Simulation summary

CdSiP2 (space group I-42d), Zn substituting for Si, 1 in 8 | TM (remark: doubtful: it includes the strain energy of another functional's geometry) | substitution energy E_sub 2.08 eV
Hf3In4O12 (space group No. 1) | DSH | onset energy of strong light absorption (abs. coeff. 10/μm) 6.027 eV | reflectivity at 589 nm 10.32 % | real refractive index (589 nm) 1.947 | 589 nm extinction coefficient 0.000 | real refractive index (193 nm) 2.402 | 193 nm extinction coefficient 0.216
BaCu2Te2 (space group No. 62), (010) facet, 4.4 Å thick film | HSE06 | calculated band gap E_g 2.08 eV
Y2S2Se (space group Immm) | rev-vdW-DF2 | calculated E_g^dir 2.171 eV